Computed values

zinc-blende AlAs [F-43m], lanthanum incorporated on the aluminum sublattice, uncharged | HSE06 (remark: its small supercell probably lowers the symmetry; from a small supercell, whose images affect the defect strongly) | separation between the lanthanum atom and each of its 4 nearest arsenic atoms: 2.83 angstrom | k_stretch(La–As) for the 4 nearest As atoms: 6.9 eV/Å²
methylated a-SiO2 (SiOCH model) with 2.8 Si-CH3 and 1.4 OH per nm², reaction O-H* + MoO2Cl2 → O-MoO2Cl* + HCl at a full inhibitor layer of (dimethylamino)trimethylsilane (bound by SiMe3(NMe2) + H* → SiC3H9* + C2H7N; 0.7 per nm²), surface cell area 1.45 nm², p = 10 Pa | transition-state theory on optB88-vdW//r2SCAN+rVV10 (remark: not checked against measurements; one patch of a glass that a learned potential made; the slab may have a lower form; with estimated vibrations) | common logarithm of the net per-site reaction rate in s⁻¹ at 250 °C, competition from other reactions ignored: -4.5 | common logarithm of the net per-site reaction rate in s⁻¹ at 400 °C, competition from other reactions ignored: -3.5 | common logarithm of the net per-site reaction rate in s⁻¹ at 550 °C, competition from other reactions ignored: -2.9
InGaZnO4 (amorphous), O atom (bonded to 1 In, 1 Ga and 2 Zn; 3.01 Å from the defect) at an O vacancy holding one H (charge -1; as H on metal; the missing O was bonded to 3 In; nearest metals In at 1.9 Å, In at 2.0 Å, In at 2.2 Å, Zn at 3.0 Å and In at 3.1 Å) | HSE06 on r2SCAN geometries (remark: such values missed their lab check; a learned potential made the glass; it may ionize in a larger cell; metals trap two of the electrons, and in HSE06 such forms are almost never as stable as charge +1) | ¹⁷O quadrupolar coupling constant C_Q: -2.28 MHz
orthorhombic NiSi(111) [Pnma], outer planes as cut: Ni/Si/Ni/Si at depths of 0.0/0.7/1.0/1.1 Å, axes: 5.2 × 3.4 × 5.6 Å | optB88-vdW//rev-vdW-DF2 (remark: not checked against measurements) | work function Φ: 4.91 eV [observed: NiSi (Pnma): work function 4.7 eV]
water-solvated [Hf(C2O4)(OH)2(H2O)3] complex, pentagonal bipyramidal, singlet, ligand bound by 2 carboxyl O; ligand, in any protonation state: oxalate | ωB97M-V/SMD//B3LYP-D4 with no outer waters | orbital energy of the HOMO: -9.993 eV | energy of the lowest unoccupied molecular orbital (which may be diffuse): 0.581 eV | ΔG_solv (implicit solvent): -294.0 kJ mol⁻¹ | total dipole moment: 24.09 D
Ga2O3 (amorphous), Ga atom (neighbours O at 1.89, 1.91, 2.05 and 2.13 Å; nearest metal Ga at 3.10 Å; 1.77 Å from the defect) with the most spin in its sphere at an O vacancy (charge +1; the missing O was bonded to 3 Ga; nearest metals Ga at 1.8 Å, Ga at 1.9 Å, Ga at 2.6 Å, Ga at 3.1 Å and Ga at 3.5 Å) | r2SCAN (remark: not checked against measurements; a learned potential made the glass; this method's Ga and In couplings were 30 to 70% too small in two measured radicals; the isotropic part lacks core polarization; this form is never the stable one in HSE06) | isotropic hyperfine parameter for ⁶⁹Ga: 2622 MHz | principal ⁶⁹Ga hyperfine coupling constant of smallest magnitude: 2564 MHz | ⁶⁹Ga HFC tensor principal value of intermediate magnitude: 2567 MHz | ⁶⁹Ga hyperfine coupling A_zz (largest-magnitude principal value): 2735 MHz
SiN(CH3)2/Mo3Si(110) (Si-terminated) | rev-vdW-DF2 | total net Bader charge summed over the adsorbate atoms: -0.46 e | adsorption-induced work function shift Δφ for a surface area of 1.35 nm² per adsorbate: -0.53 eV | highest harmonic vibrational frequency of the adsorbate: 3020 cm⁻¹
gaseous Ir(OH)3, name: trihydroxoiridium | ωB97M-V without VV10//ωB97X-D3(BJ) (remark: not checked against measurements) | orientationally averaged static electronic polarizability: 7.93 Å3
amorphous InGaZnO_x (In/Ga/Zn molar ratio 1/1/2), O atom (bonded to 1 In, 1 Ga and 2 Zn; 3.02 Å from the defect) at an O vacancy holding one H (charge -1; as H on metal; the missing O was bonded to 1 In, 1 Ga and 2 Zn; nearest metals Zn at 1.9 Å, Zn at 1.9 Å, In at 2.5 Å, Ga at 2.9 Å and In at 3.4 Å) | r2SCAN (remark: not checked against measurements; a learned potential made the glass; it may ionize in a larger cell; metals trap two of the electrons, and in HSE06 such forms are almost never as stable as charge +1; includes a lasting rearrangement of the glass; without the cell's charged background, about 0.2 eV higher per unit of positive charge; with the core hole its sign may differ) | ΔE_B(O 1s, initial state) with respect to the pristine-film O average: 0.24 eV | initial-state chemical shift of the O 1s XPS binding energy from the same atom's defect-free value: 0.14 eV
tetragonal Mo2N [I41/amd], suspended (001)-oriented film, 0.79 nm in thickness,, 12 atomic layers, 300 K, current along the more conductive in-plane <100> axis | PBEsol on rescaled r2SCAN geometries (remark: not checked against measurements) | ballistic electrical conductance per unit transverse length: 7.13 G₀/nm | ballistic conductance per unit cross-sectional area: 0.701 ×10¹⁵ S/m² | area-normalized ballistic conductance relative to bulk: 0.735 | conductivity ratio σ/σ_bulk assuming equal, constant relaxation times: 0.925
polar orthorhombic (Pca21) HfO2 with Zr on 50% of the cation sites, zero external stress, one special quasi-random Hf16Zr16O64 cell, domain-wall-free switching with interchange of the spacer and polar layers | HSE06 on r2SCAN+rVV10 geometries (remark: not checked against measurements; may be too low, as this method's own top may lie elsewhere; another path to the same state is lower) | ΔE_sw (switching barrier): 50.3 meV per formula unit
aqueous [Co(C2H3N3)2(H2O)4]²⁺, octahedral, quartet, ligand bound by 2 ring N, protonated at ring N ×2; ligand, in any protonation state: 1,2,4-triazole | ωB97M-V/SMD//B3LYP-D4 with no outer waters | Co–N(ring) Wiberg bond index: 0.21 | lowest Co–OH2 Wiberg bond index: 0.14 | maximum cobalt–water bond order (Wiberg): 0.15
rock salt Al0.67Sc0.33N with Y on 16.7% of the cation sites, stress-free, one quasi-random Al24Sc16Y8N48 cell | r2SCAN+rVV10 (remark: not checked against measurements) | lattice parameter a: 4.383 angstrom
splitting of surface-bound AlH(N(CH3)2) into surface-bound AlH and N(CH3)2 fragments on the Al-terminated (110) face of Al3Ti | RPBE//rev-vdW-DF2 (remark: this method puts whole depositions too far uphill) | Δ_rE for separately adsorbed species: 0.28 eV
bare Ru(0001) versus methylated amorphous SiO2 (a model of SiOCH), with 2.8 Si-CH3 and 1.4 OH per nm², initial uptake of (2,4-dimethylpentadienyl)(ethylcyclopentadienyl)ruthenium after the inhibitor butanal (100 Pa; a layer with a one-molecule gap in each cell wherever it stays), precursor at 10 Pa | transition-state theory on optB88-vdW//r2SCAN+rVV10 (no better than guessing on published processes) (remark: r2SCAN+rVV10 missed its lab check on sticking probabilities; first steps on ideal surfaces, not a film's selectivity; one patch of a glass that a learned potential made; the limits are for a further step that takes 1 s or no time; the slab may have a lower form; this approach missed its lab check on selectivity; uptake on Ru(0001) may be too high; uptake on SiOCH may be too low) | lower limit of log10 of the uptake-rate ratio Ru(0001)/SiOCH at 150 °C: 6.4 | upper limit of the common logarithm of the uptake rate on Ru(0001) divided by that on SiOCH, 150 °C: 7.9
the gas-phase reaction Al(OEt)3 + H2S → Al(OEt)2(SH) + EtOH | transition-state theory on PBE0-D3(BJ) (remark: not checked against measurements; the saddle lies below the separated products; the reactants first form a complex; the barrier from the reactants' complex may be much higher) | common logarithm of the pseudo-unimolecular rate constant in s⁻¹ at 200 °C with the co-reactant at 100 Pa: 5.9 | common logarithm of the pseudo-unimolecular rate constant in s⁻¹ at 300 °C with the co-reactant at 100 Pa: 5.3 | common logarithm of the pseudo-unimolecular rate constant in s⁻¹ at 400 °C with the co-reactant at 100 Pa: 4.8
perovskite LaAlO3, (111) film at -2% biaxial strain, space group C2/m, pseudocubic axes a ≤ b ≤ c | r2SCAN+rVV10 (remark: this method missed its lab check; its symmetry isn't settled; r2SCAN+rVV10 missed a lab check of how strain shifts anatase's soft mode) | soft-mode wavenumber along a: 180 cm⁻¹ | soft-mode wavenumber along b: 180 cm⁻¹ | wavenumber of the soft transverse optical phonon polarised along c: 180 cm⁻¹ | soft-mode fraction of the ionic dielectric constant along a: 0.40 | fractional soft-mode contribution to ε_ion along b: 0.24 | soft-mode dielectric strength normalised to the sum over all polar phonons (E ∥ c): 0.22
slab model of the orthorhombic Pca21 HfO2 (101) surface (free-standing, 8 cation layers), c as the polar axis, uptake of 1 H2O per surface in a 36 Å² cell | r2SCAN+rVV10 (remark: not checked against measurements; it may have no barrier to the lower form; only metastable) | deviation of the cation interplanar spacing d_7,8 from its bulk value (planes indexed from the surface with positive polarization charge): -7.0 %
one adsorbed O atom on the bare (10-10) surface of GaN | r2SCAN+rVV10 | distance to the closest N atom at the energetically most favorable site: 1.52 angstrom | vertical distance above the outermost atom of the clean surface, at the minimum-energy site: 1.21 angstrom | Bader charge at the most stable site: -0.75 e | adatom local spin magnetic moment, magnitude, by Hirshfeld analysis at the energetically most favourable site: 0.00 μB
bare TiN(100), O atom (bonded to 2 H, and to Ti of the surface) of intact adsorbed H2O, coverage 0.86 per nm² | r2SCAN on r2SCAN+rVV10 geometries | Bader atomic charge q(O) in the electronic ground state: -1.31 e | Bader charge on O in the core-hole state, including the charge of the hole: -1.50 e | Bader electrons gained by the adsorbate upon core-hole creation (overestimates the charge transfer): 0.83
rutile-phase TiO2 containing 2 In and 1 Mo in place of Ti atoms per 8 formula units, stress-free Imm2 phase, lowest-energy configuration sampled | r2SCAN+rVV10 (remark: not checked against measurements) | average Ti bond length: 1.926 angstrom | shortest Ti–ligand distance: 1.810 angstrom | effective coordination number (ECN) of titanium: 5.2 | maximum Ti displacement from the ideal position: 0.32 angstrom | average Mo bond length: 1.825 angstrom | shortest Mo–ligand distance: 1.761 angstrom
aqueous Ge–Ge bond scission in the Ge model cluster Ge(GeH3)(OH)2–GeH3 by NH3, explicit solvation by 3 extra waters, 1 molar etchant, direct channel, not via an adduct | PBE0-D3(BJ)/SMD//B3LYP-D4 (remark: this method missed its lab check; the change with temperature is unreliable; ωB97M-V's barriers for Ge and SiGe are far above those from measured etch rates) | base-10 logarithm of the per-bond Eyring rate in s⁻¹ at 80 °C and an etchant concentration of 1 mol L⁻¹: -6.8
reaction MoCp2Cl2* + H* → MoCp2Cl* + HCl* on Mo(110) | r2SCAN+rVV10//rev-vdW-DF2 (remark: this method puts whole depositions too far uphill) | Δ_rE for separately adsorbed species: -0.78 eV
oxygen–osmium neutral-atom pair in isolation, zero of energy at infinitely separated atoms, lowest electronic state obtained | scalar-relativistic LDA (remark: not checked against measurements) | interatomic potential at 0.5 Å: 891.1 eV | interatomic potential at 0.6 Å: 481.1 eV | interatomic potential at 0.7 Å: 261.0 eV
amorphous oxide of Ga and Zn in the atomic ratio 1:2, Ga atom (neighbours O at 1.81, 1.83, 1.86 and 1.91 Å; nearest metal Zn at 2.91 Å; 3.21 Å from the defect) at interstitial H (charge 0; as H on metal; nearest metals Zn at 1.7 Å, Zn at 1.9 Å, Zn at 2.9 Å, Zn at 3.0 Å and Ga at 3.1 Å) | HSE06 on r2SCAN geometries (remark: a learned potential made the glass; this form is never the stable one in HSE06) | local s spin magnetization inside the PAW sphere: -0.002 electrons | p-orbital spin population in the atom's PAW sphere: -0.002 electrons | d component of the site-projected spin magnetisation (PAW sphere): 0.002 electrons
CF3CHCF3⁺ (rearranged) + H + 2e⁻ channel in the electron ionization of gas-phase CF3CH2CF3, parent molecule: 1,1,1,3,3,3-hexafluoropropane | CCSD(T)//ωB97X-D3(BJ) | 0 K thermochemical threshold energy: 13.91 eV
reaction N(CH3)2* + NH3* → HN(CH3)2* + NH2* on N-terminated ε-TaN(10-11) | r2SCAN+rVV10//rev-vdW-DF2 (remark: not checked against measurements) | Δ_rE for separately adsorbed species: -0.37 eV
antimony–gold neutral-atom pair in isolation, Au → Sb (at rest), vs. E_lab, classical scattering on the repulsive part of V(r), lowest state found | scalar-relativistic r2SCAN (remark: not checked against measurements) | nuclear stopping cross-section S_n(E) at E = 262 eV: 712 eV Å² | nuclear stopping cross-section S_n(E) at E = 785 eV: 1430 eV Å² | nuclear stopping cross-section S_n(E) at E = 2618 eV: 2750 eV Å² | nuclear stopping cross-section S_n(E) at E = 7853 eV: 4640 eV Å²
NbN(110)/FE-Hf0.5Zr0.5O2(001) (Pca2_1)/NbN(110) junction at zero bias (short circuit), 8 cation layers, ordered alloy, rock-salt NbN strained to match the film, abrupt interfaces, single domain, polarization referenced to cubic fluorite | PBEsol on r2SCAN+rVV10 geometries (remark: the same calculation in HSE06 missed its lab check) | Φ_n (P pointing away from the interface): 1.57 eV | electron Schottky barrier height with polarization pointing toward the interface: 0.34 eV | φ_Bp at the interface where P points from the electrode into the film: 2.46 eV | p-type Schottky barrier with polarisation pointing towards the interface: 3.69 eV
cubic GaP [F-43m], intrinsic stacking fault (ISF) on (111), 2% biaxial tensile strain in the plane, periodic repeat of 44 Å | r2SCAN (remark: not checked against measurements; a shift away from the gap comes only from the repetition) | computed bandgap narrowing: 0.115 eV | valence band edge shift with respect to the perfect crystal: -0.010 eV | CBM shift relative to the perfect crystal: -0.124 eV
[PdCl(H2O)3]+ (solvent: water), SP-4 geometry, singlet spin state | B3LYP-D4/C-PCM with no outer waters | O-H bond distance (most positive H): 0.976 angstrom | ZPVE: 203.9 kJ mol⁻¹ | CN_Pd: 4
amorphous InGaZnO_x (In/Ga/Zn molar ratio 4/2/3), O atom (neighbours Zn at 2.02 Å (which has 4 O), Zn at 2.04 Å (5 O), In at 2.09 Å (5 O), In at 2.25 Å (6 O); 3.93 Å from the defect) at interstitial H (charge -1; as H on metal; nearest metals In at 1.8 Å, Ga at 2.3 Å, Ga at 2.7 Å, Zn at 2.8 Å and Zn at 3.0 Å) | HSE06 ΔSCF on r2SCAN geometries (remark: not checked against measurements; a learned potential made the glass; usually not the lowest form at this charge; without the cell's charged background, about 0.2 eV higher per unit of positive charge) | ΔBE(O 1s) relative to the O mean in the defect-free film: -0.33 eV